Computed values

When a neutral Zn-on-Si antisite in Zn2SiO4 [I-42d] (28-atom cell, from the pure elements) is calculated with PBE+D3 (remark: doubtful: it includes the strain energy of another functional's geometry), the defect formation energy is 8.21 eV.
We ran revPBE on a neutral C interstitial in Hf3ZrTi2N6 [P2/m] (24-atom cell, from the pure elements) (remark: doubtful: it includes the strain energy of another functional's geometry) and found that its defect formation energy is 4.59 eV.
When a neutral interstitial oxygen atom (Oᵢ) in monoclinic AgSbBr₄ [P2/m, No. 10] (24-atom cell, μ_i = μ_i(pure element)) is calculated with DFT-LDA (remark: doubtful: it includes the strain energy of another functional's geometry), the defect formation energy is -0.39 eV.
When a neutral vacant silicon site (Va_Si) (site 2 of 2) in trigonal palladium silicide [P31m, No. 157] (Si-rich case, periodic cell with 27 atoms) is calculated with DFT-LDA (remark: doubtful: it includes the strain energy of another functional's geometry), the defect formation energy is 3.26 eV.
We ran PBE+D3 on a neutral gallium antisite on the aluminum site (Ga_Al) (site 1 of 2) in orthorhombic Al₂GaBN₄ [Fmm2, No. 42] (32-atom cell, μ_i = μ_i(pure element)) (remark: doubtful: it includes the strain energy of another functional's geometry) and found that its defect formation energy is 1.86 eV.
When a neutral Li vacancy in LiCl [Immm] (under -2% of biaxial strain in the (110) plane, 32-atom cell, Li-rich) is calculated with r²SCAN (remark: doubtful: it includes the strain energy of another functional's geometry), the defect formation energy is 5.24 eV.
We ran GGA-PBE on a neutral vacant magnesium site (Va_Mg) in rhombohedral Sn₂CdMgO₆ [R3, No. 146] (40-atom cell, μ_i = μ_i(pure element)) and found that its defect formation energy is 8.94 eV.
When a neutral Sn-on-Ge antisite in SnGeO4 [Cmmm] (24-atom cell, from the pure elements) is calculated with optB86b-vdW (remark: doubtful: it includes the strain energy of another functional's geometry), the defect formation energy is 0.09 eV.
We ran PBE+D3(BJ) on a neutral B-on-Ga antisite (site 1 of 2) in Ga2BP3 [Cc] (36-atom cell, from the pure elements) (remark: doubtful: it includes the strain energy of another functional's geometry) and found that its defect formation energy is 0.50 eV.
When a neutral vacant boron site (Va_B) (next to 3 N) in trigonal B₆PN₅ [P31m, No. 157] (36-atom cell, μ_i = μ_i(pure element)) is calculated with MACE-MPA-0 (machine-learned potential), the defect formation energy is 1.73 eV.
When a neutral vacant silicon site (Va_Si) (10-fold site) in rhombohedral NiTiSi₄ [R3̄m, No. 166] (24-atom cell, μ_i = μ_i(pure element)) is calculated with GGA-PBEsol, the defect formation energy is 1.45 eV.
We ran PET-OMat-S+D3(BJ) (machine-learned potential) on a neutral S interstitial in Sn2S3Se [P-1] (24-atom cell, from the pure elements) and found that its defect formation energy is 1.25 eV.